First-principles data

FeNiSe2 (P-3m1, No. 164); DFT-PBE; density of states within about 0.2 eV of the Fermi level: 1.055 states/eV per atom; mean Fermi velocity: 2.581 10⁵ m/s; shear modulus (Hill average): 37.28 GPa; Young's modulus (Hill average): 101.7 GPa; elastic constant C11: 190.0 GPa; elastic constant C12: 100.6 GPa
indium, film with its surfaces parallel to the (0001) planes, roughly 14 angstroms thick; DFT (LDA); density of states within about 0.2 eV of the Fermi level: 0.593 states/eV per atom
HfSn (R-3m, No. 166); DFT-PBEsol; density of states within about 0.2 eV of the Fermi level: 0.729 states/eV per atom
SnSi2CGe2 (Imm2), (100) surface, 7.5 Å film; r2SCAN+rVV10 (remark: doubtful); density of states within about 0.2 eV of the Fermi level: 0.179 states/eV per atom
NbMn (Cmmm); DFT-PBEsol; density of states within about 0.2 eV of the Fermi level: 1.096 states/eV per atom; mean Fermi velocity: 3.857 10⁵ m/s; spin polarisation near the Fermi level: 34.69 %; largest spin moment on one atom: 0.661 μB
B2NbTi (Pmn2_1, No. 31), (100) surface, 9.3 Å thin film; DFT-PBE; density of states within about 0.2 eV of the Fermi level: 0.539 states/eV per atom
rutile VO2 (P42/mnm), (001) surface, 5.6 Å film; WC; density of states within about 0.2 eV of the Fermi level: 0.467 states/eV per atom; spin polarisation near the Fermi level: 99.21 %; largest spin moment on one atom: 1.095 μB
GeSiW (I4mm, No. 107), (110) surface, 13.9 Å thin film; WC; density of states within about 0.2 eV of the Fermi level: 0.575 states/eV per atom